ωB97M-V//ωB97X-D3(BJ) run on gaseous RuF2(CO)4, name: tetracarbonyldifluororuthenium (remark: not checked against measurements) finished: vertical IE = 9.83 eV, adiabatic IE = 9.17 eV, vertical electron affinity = 0.50 eV, adiabatic EA (anion relaxes to weakly associated fragments) = 1.52 eV, negative-ion vertical detachment energy (ion made up of loosely held fragments) = 3.05 eV
r2SCAN-D4//ωB97X-D3(BJ) run on gaseous Ge(OEt)3, name: triethoxogermanium (remark: not checked against measurements) finished: vertical IE = 7.81 eV, adiabatic IE = 6.80 eV, vertical electron affinity = 1.45 eV, adiabatic electron affinity = 2.48 eV, negative-ion vertical detachment energy = 3.15 eV
r2SCAN-D4//ωB97X-D3(BJ) run on gaseous Ni(O)H, name: hydridooxonickel (remark: not checked against measurements; a ground state's spin is unsure) finished: vertical IE = 10.66 eV, ionization energy (adiabatic, cation rearranged) = 6.80 eV, vertical electron affinity = 2.65 eV, adiabatic electron affinity = 2.70 eV
B2GP-PLYP-D3(BJ)//ωB97X-D3(BJ) run on gaseous NiCl2, name: nickel dichloride (remark: not checked against measurements) finished: vertical IE = 11.40 eV, adiabatic electron affinity = 3.43 eV, negative-ion vertical detachment energy = 3.55 eV
CCSD(T)//ωB97X-D3(BJ) run on gaseous WF, name: tungsten monofluoride (remark: not checked against measurements; includes a large, rough spin-orbit shift) finished: vertical IE = 8.19 eV, adiabatic IE = 8.00 eV
r2SCAN-D4//ωB97X-D3(BJ) run on gaseous PtI3, name: platinum triiodide (remark: not checked against measurements) finished: vertical IE = 8.23 eV, adiabatic electron affinity = 3.55 eV
CCSD(T)//ωB97X-D3(BJ) run on gaseous SnF(NH2), name: amidofluorotin (remark: not checked against measurements) finished: vertical IE = 9.89 eV, adiabatic IE = 9.12 eV, vertical electron affinity = 0.24 eV, adiabatic electron affinity = 0.55 eV, negative-ion vertical detachment energy = 1.09 eV
ωB97M-V//ωB97X-D3(BJ) run on gaseous Cu(OH)(Me-amd), name: (N,N'-dimethylacetamidinato)(hydroxo)copper (remark: not checked against measurements) finished: vertical IE = 7.71 eV, vertical detachment energy (VDE) of the structurally rearranged anion = 2.92 eV
PBE0-D3(BJ)//ωB97X-D3(BJ) run on gaseous Ge(OH)4, name: tetrahydroxygermane (remark: not checked against measurements) finished: vertical IE = 11.41 eV, adiabatic IE = 10.71 eV, adiabatic electron affinity = 0.02 eV, negative-ion vertical detachment energy = 2.13 eV
CCSD(T)//ωB97X-D3(BJ) run on gaseous GaH(OiPr), name: hydrido(isopropoxo)gallium (remark: not checked against measurements) finished: vertical IE = 7.76 eV, adiabatic IE = 6.79 eV, vertical electron affinity = 1.03 eV, adiabatic electron affinity = 1.62 eV, negative-ion vertical detachment energy = 2.02 eV
ωB97M-V//ωB97X-D3(BJ) run on gaseous Ni(OH)(acac), name: (acetylacetonato)(hydroxo)nickel (remark: not checked against measurements; spin-contaminated) finished: vertical IE = 8.92 eV
ωB97M-V//ωB97X-D3(BJ) run on gaseous AlMe2(CH2SiMe3), name: dimethyl(trimethylsilylmethyl)aluminium finished: vertical IE = 9.06 eV, adiabatic IE = 8.21 eV
r2SCAN-D4//ωB97X-D3(BJ) run on gaseous SH(NMe2), name: (dimethylamido)hydridosulfur (remark: not checked against measurements) finished: vertical IE = 8.88 eV, adiabatic IE = 7.56 eV, adiabatic EA (anion relaxes to weakly associated fragments) = 0.41 eV, negative-ion vertical detachment energy (ion made up of loosely held fragments) = 2.67 eV
ωB97M-V//ωB97X-D3(BJ) run on gaseous MnCp, name: (cyclopentadienyl)manganese finished: vertical IE = 6.79 eV, adiabatic IE = 6.61 eV
r2SCAN-D4//ωB97X-D3(BJ) run on gaseous SiMe2(OEt), name: ethoxodimethylsilicon (remark: not checked against measurements) finished: vertical IE = 7.17 eV, adiabatic IE = 5.99 eV, vertical electron affinity = 0.18 eV, adiabatic electron affinity = 0.79 eV, negative-ion vertical detachment energy = 1.42 eV
CCSD(T)//ωB97X-D3(BJ) run on gaseous VOCl2, name: dichlorooxovanadium (remark: not checked against measurements; a large triples correction) finished: vertical IE = 9.97 eV, adiabatic IE = 9.67 eV
ωB97M-V//ωB97X-D3(BJ) run on gaseous GaCl3(NHMe2), name: trichloro(dimethylamine)gallium (remark: not checked against measurements) finished: vertical IE = 10.91 eV, IE_ad (cation made up of loosely associated fragments) = 9.38 eV, adiabatic electron affinity = 0.60 eV, negative-ion vertical detachment energy = 2.42 eV
r2SCAN-D4//ωB97X-D3(BJ) run on gaseous InCl2(SMe), name: dichloro(methanethiolato)indium (remark: not checked against measurements) finished: vertical IE = 9.50 eV, adiabatic IE = 9.07 eV, vertical electron affinity = 0.73 eV, adiabatic electron affinity = 2.07 eV, negative-ion vertical detachment energy = 3.13 eV
B2GP-PLYP-D3(BJ)//ωB97X-D3(BJ) run on gaseous PEt2, name: diethylphosphorus (remark: not checked against measurements) finished: vertical IE = 7.92 eV, adiabatic IE = 7.44 eV, vertical electron affinity = 0.53 eV, adiabatic electron affinity = 0.69 eV, negative-ion vertical detachment energy = 0.75 eV
CCSD(T)//ωB97X-D3(BJ) run on gaseous SnCl(NMe2), name: chloro(dimethylamido)tin (remark: not checked against measurements) finished: vertical IE = 8.57 eV, vertical electron affinity = 0.50 eV, adiabatic electron affinity = 0.84 eV, negative-ion vertical detachment energy = 1.48 eV
PBE0-D3(BJ)//ωB97X-D3(BJ) run on gaseous TaCl3(OtBu), name: (tert-butoxo)trichlorotantalum (remark: not checked against measurements) finished: vertical IE = 7.01 eV, adiabatic IE = 6.15 eV, vertical electron affinity = 0.76 eV, adiabatic electron affinity = 1.34 eV, negative-ion vertical detachment energy = 2.17 eV
B2GP-PLYP-D3(BJ)//ωB97X-D3(BJ) run on gaseous MoCl5(NHMe), name: pentachloro(methylamido)molybdenum (remark: not checked against measurements; spin-contaminated) finished: vertical IE = 10.39 eV, vertical electron affinity = 3.28 eV, adiabatic electron affinity = 3.53 eV, negative-ion vertical detachment energy = 3.60 eV
r2SCAN-D4//ωB97X-D3(BJ) run on gaseous GaCl3(CO), name: carbonyltrichlorogallium (remark: not checked against measurements) finished: vertical IE = 10.75 eV, adiabatic IE = 10.54 eV, vertical electron affinity = 0.44 eV, adiabatic electron affinity = 2.13 eV, negative-ion vertical detachment energy = 3.17 eV
B2GP-PLYP-D3(BJ)//ωB97X-D3(BJ) run on gaseous CdF, name: cadmium monofluoride (remark: not checked against measurements) finished: vertical IE = 9.15 eV, adiabatic IE = 9.06 eV, vertical electron affinity = 2.00 eV, adiabatic electron affinity = 2.16 eV, negative-ion vertical detachment energy = 2.37 eV
CCSD(T)//ωB97X-D3(BJ) run on gaseous As(SH), name: (sulfanyl)arsenic (remark: not checked against measurements) finished: vertical IE = 8.23 eV, adiabatic IE = 8.17 eV, vertical electron affinity = 1.23 eV, adiabatic electron affinity = 1.31 eV, negative-ion vertical detachment energy = 1.33 eV
PBE0-D3(BJ)//ωB97X-D3(BJ) run on gaseous TaMeCl3, name: trichloro(methyl)tantalum (remark: not checked against measurements) finished: vertical IE = 7.27 eV, adiabatic IE = 6.77 eV, vertical electron affinity = 1.14 eV
r2SCAN-D4//ωB97X-D3(BJ) run on gaseous TiCl2(NEt2), name: dichloro(diethylamido)titanium (remark: not checked against measurements) finished: vertical IE = 7.33 eV, ionization energy (adiabatic, cation rearranged) = 7.00 eV, vertical electron affinity = 0.63 eV, adiabatic electron affinity = 1.09 eV, negative-ion vertical detachment energy = 1.54 eV
CCSD(T)//ωB97X-D3(BJ) run on gaseous GeH3F, name: fluorogermane finished: vertical IE = 12.60 eV
r2SCAN-D4//ωB97X-D3(BJ) run on gaseous In(SiH3)3, name: tris(silyl)indium (remark: not checked against measurements) finished: vertical IE = 8.54 eV, adiabatic IE = 7.83 eV, vertical electron affinity = 1.28 eV, adiabatic electron affinity = 1.58 eV, negative-ion vertical detachment energy = 2.11 eV
ωB97M-V//ωB97X-D3(BJ) run on gaseous ScH2, name: scandium dihydride (remark: not checked against measurements) finished: vertical IE = 6.85 eV
B2GP-PLYP-D3(BJ)//ωB97X-D3(BJ) run on gaseous Si(iPr)3, name: triisopropylsilicon (remark: not checked against measurements) finished: vertical IE = 6.82 eV, adiabatic IE = 5.87 eV, vertical electron affinity = 0.39 eV, negative-ion vertical detachment energy = 1.47 eV
r2SCAN-D4//ωB97X-D3(BJ) run on gaseous WFCl2, name: dichlorofluorotungsten (remark: not checked against measurements) finished: vertical IE = 8.44 eV, vertical electron affinity = 1.23 eV